DFT results

LDA gives a 2D sheet of ScCl3 (keeping the FeCl3 lattice) an electron effective mass of 1.04 m_0.

PBE predicts that tetragonal ordered ZnS0.5Te0.5 (space group P-4m2) has an electron effective mass of 0.11 m_0.

r²SCAN predicts that hexagonal Ge3Hf3N8 (space group P-6) has an electron effective mass of 0.33 m_0.

PBE predicts that monoclinic Li2GeS3 (space group Cc) (applied [001]–[010] shear of +1.12%) (remark: doubtful) has an electron effective mass of 0.63 m_0.

PBEsol gives NaBiTe2 (space group Fdd2) an electron effective mass of 0.10 m_0.

PBEsol gives cubic Pb2HfTiO6 (space group Fm-3m) (remark: doubtful) an electron effective mass of 0.76 m_0.

LDA gives MgPb4Se3Te2 (space group Cm) (+2.25% shear strain between [100] and [010]) an electron effective mass of 0.20 m_0.

PBE+D3(BJ) predicts that orthorhombic Al2AsPO8 (space group P222) (under biaxial strain of -2.4% in the (100) plane) has an electron effective mass of 0.65 m_0.

LDA predicts that orthorhombic ordered Hf0.25Ti0.75O2 (space group C222) (+1.2% [010] uniaxial strain) has an electron effective mass of 0.64 m_0.

SCAN gives tetragonal SnSi2C3 (space group I-4m2) (under biaxial strain of +2.4% in the (001) plane) an electron effective mass of 0.29 m_0.

When unstrained ZnS (hexagonal (C6v)) is measured, the electron mass is 0.28 m_e (single crystal). r²SCAN predicts that 10H-ZnS (space group P63mc) (under biaxial strain of +1.6% in the (0001) plane) has an electron effective mass of 0.19 m_0.

GLLB-SC gives a 2D sheet of CdS an electron effective mass of 0.45 m_0.

PBE+D3(BJ) predicts that tetragonal Rb6BiAs (space group P4/mmm) (at 4.5 gigapascals) has an electron effective mass of 0.15 m_0.

AM05 gives orthorhombic Ge2CO6 (space group C222) (at 5 gigapascals) an electron effective mass of 0.50 m_0.

PBE gives Be2GaN2Cl (space group P-6m2) an electron effective mass of 0.67 m_0.

PBEsol predicts that orthorhombic BaSrZr2O6 (space group Amm2) (under biaxial strain of -3% in the (100) plane) has an electron effective mass of 0.47 m_0.

PBE gives orthorhombic CuGaAsCl (space group I212121) (under biaxial strain of -2.4% in the (100) plane) an electron effective mass of 0.09 m_0.

PBEsol predicts that tetragonal BaSr2Sn3O9 (space group P4/mmm) has an electron effective mass of 0.19 m_0.

vdW-DF-cx gives WTeO6 (space group P4mm) an electron effective mass of 0.31 m_0.

PBEsol gives PbCdS2 (space group P3m1) (at 1 GPa) an electron effective mass of 0.38 m_0.

PBE gives monoclinic Al2SbBi (space group Pm) (Pm-ordered, unlike-pair fraction 44%) an electron effective mass of 0.04 m_0.

As measured, GaP (F-43m) has an electron mass of 0.25 m_e (n-type, cyclotron mass, B along [100], pulsed-field cyclotron resonance). revPBE predicts that zinc-blende GaP (space group F-43m) (+2% biaxial strain in the (110) plane, other dimensions held) has an electron effective mass of 0.20 m_0.

r²SCAN gives monoclinic Pb2ZrSnSe6 (space group Cm) (applied [100]–[010] shear of +1.5%) an electron effective mass of 0.62 m_0.

PBEsol+D3 predicts that trigonal CaCd2As2 (space group P-3m1) has an electron effective mass of 0.05 m_0.

PBEsol predicts that monoclinic PbCd2S3 (space group Cc) (ordered, space group Cc) has an electron effective mass of 0.77 m_0.

GLLB-SC gives orthorhombic SnHf2N4 (space group Imma) an electron effective mass of 0.32 m_0.

LDA gives trigonal MgGa2H8 (space group P-3m1) an electron effective mass of 0.47 m_0.

PBEsol gives TaNb2AsO10 (space group Pm) (-3% uniaxial strain along [010], other dimensions held) an electron effective mass of 0.82 m_0.

r²SCAN gives trigonal Sn3N4 (space group P31c) an electron effective mass of 0.12 m_0.

GFN1-xTB (tight binding) gives monoclinic ordered W0.5Mo0.5S2 (space group Cm) (under biaxial strain of -1.2% in the (100) plane) (remark: doubtful) an electron effective mass of 1.05 m_0.

r²SCAN+rVV10 gives trigonal Cd2HgZnTe4 (space group P3m1) an electron effective mass of 0.06 m_0.

PBEsol gives rhombohedral Li2NbPO6 (space group R3) an electron effective mass of 1.73 m_0.